DFT results

interstitial O near the orthorhombic Hf0.5Zr0.5O2(100)/amorphous SiO2 interface, d = 1.0 Å from interface 2 into a-SiO2, bonding: 1 O (q = +2), 1 Hf + 1 Si (q = -2)
functional: HSE06
remark: one site in one model; includes a wider rearrangement of the stack; the defect moves or rebonds away from this site; its depth differs with its charge; this method missed its lab check
effective correlation energy U (charge +1): 0.32 eV
effective correlation energy U (charge 0): -0.21 eV
effective correlation energy U (charge -1): -1.09 eV

interstitial Si near the interface of HfO2/SiO2 on Si(001), 2.6 Å into the amorphous SiO2 from interface 1, the upper (001) face of Si against SiO2, bonded to 2 O at charge +2, bonded to 1 O + 2 Si at charge -2
functional: TASK
remark: one site in one model; includes a wider rearrangement of the stack; the defect moves or rebonds away from this site; its depth differs with its charge; the same calculation in HSE06 missed its lab check
effective correlation energy U (charge +1): -0.70 eV

C on Si's site near the interface of nitrided SiO2 on the polar faces of 4H-SiC, 1.1 Å into the 4H-SiC from interface 2, the C face, (000-1), of 4H-SiC against nitrided SiO2, at a site bonded to 2 C + 2 N
functional: HSE06
remark: one site in one model; includes a wider rearrangement of the stack; this method missed its lab check
effective correlation energy U (charge -1): 0.56 eV

a Ge vacancy near the interface of SiO2 on Ge(001), 7.7 Å into the Ge from interface 1, at a site bonded to 4 Ge
functional: HISS
remark: one site in one model; not converged with the cell's size; the same calculation in HSE06 missed its lab check
effective correlation energy U (charge 0): 0.16 eV
effective correlation energy U (charge -1): 0.31 eV
effective correlation energy U (charge -2): 0.37 eV
effective correlation energy U (charge -3): 0.38 eV

In replacing Hf near the interface of an amorphous HfO2 layer on amorphous In3GaZn2O8, 2.1 Å from interface 2 in a-HfO2, coordinated by 7 O
functional: r2SCAN
remark: one site in one model; involves a charge at which the stack's own anions bond to each other; the same calculation in HSE06 missed its lab check
effective correlation energy U (charge 0): -0.44 eV

interstitial oxygen near the interfaces of SiO2 with the two polar faces of Al0.25Ga0.75N, 0.4 Å into the amorphous SiO2 from interface 2, the N face, (000-1), of Al0.25Ga0.75N against SiO2, bonded to 1 N + 1 Si at charge +1, bonded to 1 Al + 1 Ga + 1 Si at charge -2
functional: HISS
remark: one site in one model; not converged with the cell's size; the same calculation in HSE06 missed its lab check
effective correlation energy U (charge -1): -1.07 eV

vacant N site near the boundary between Si3N4 and GaN(1-100), 4.1 Å from interface 2 in a-Si3N4, coordinated by 3 Si
functional: HISS
remark: one site in one model; the same calculation in HSE06 missed its lab check
effective correlation energy U (charge 0): 0.04 eV

Al_Si near the Si3N4/Al0.25Ga0.75N polar-face interfaces, Al0.25Ga0.75N(0001) metal face/a-Si3N4 interface 1, 2.6 Å into the Si3N4, at a site bonded to 4 N
functional: HISS
remark: one site in one model; involves a charge at which the stack's own anions bond to each other; the defect moves or rebonds away from this site; not converged with the cell's size; the same calculation in HSE06 missed its lab check
effective correlation energy U (charge +1): 0.60 eV
effective correlation energy U (charge 0): -0.63 eV

O interstitial near the amorphous HfO2/amorphous InGaZnO4 interface, 1.1 Å into the amorphous HfO2 from interface 2, bonded to 1 Hf + 1 O + 1 Zn at charge +2, bonded to 3 Hf at charge -2
functional: HSE06
remark: one site in one model; its depth differs with its charge; this method missed its lab check
effective correlation energy U (charge +1): -0.81 eV
effective correlation energy U (charge 0): 2.14 eV

O interstitial near the amorphous HfO2/amorphous In2O3 interface, distance to interface 1 = 6.8 Å, in a-In2O3, local coordination 1 In + 2 O at q = +2, 4 In at q = -2
functional: HISS
remark: one site in one model; the defect moves or rebonds away from this site; its depth differs with its charge; the same calculation in HSE06 missed its lab check
effective correlation energy U (charge +1): -0.69 eV

interstitial O near the interface of ZrO2/SiO2 on Si(001), 1.5 Å into the amorphous SiO2 from interface 3, the second interface of SiO2 with ZrO2, bonded to 1 O + 1 Si at charge 0, bonded to 2 Si at charge -2
functional: HSE06
remark: one site in one model; not converged with the cell's size; this method missed its lab check
effective correlation energy U (charge -1): -1.04 eV

interstitial oxygen close to the interface of m-HfO2(001) with amorphous SiO2, 2.2 Å into the monoclinic HfO2 from interface 1, bonded to 2 Hf + 1 O at charge +2, bonded to 2 Hf + 1 Si at charge -2
functional: r2SCAN
remark: one site in one model; the defect moves or rebonds away from this site; not converged with the cell's size; its depth differs with its charge; the same calculation in HSE06 missed its lab check
effective correlation energy U (charge +1): 0.71 eV
effective correlation energy U (charge 0): 0.23 eV
effective correlation energy U (charge -1): -0.31 eV